DFT results

| crystal | space group | case | functional | result |
|---|---|---|---|---|
| AgNiFeF6 | P42/mmc | - | r2SCAN+U | atomic volume 13.3 Å3/atom |
| RhPtBi$_3$Sb (rhodium platinum bismuth antimonide) | #12 | NM calculation | r2SCAN meta-GGA | mass density 11.16 g cm⁻³; cohesion energy 3.64 eV atom⁻¹; electronic density of states at the Fermi level N(E$_F$) 0.462 per eV per atom |
| Ca2La3Pb3 | P63/mcm | - | r2SCAN meta-GGA | mass density 6.76 g cm⁻³; formation energy ΔE$_{cp}$ relative to the most competing phases -6 meV/atom; cohesion energy 3.82 eV atom⁻¹; electronic density of states at the Fermi level N(E$_F$) 0.13 per eV per atom |
| Ba$_2$EuNiTa$_2$O$_9$ | #139 | - | r2SCAN+U | atomic volume 13.3 Å3/atom |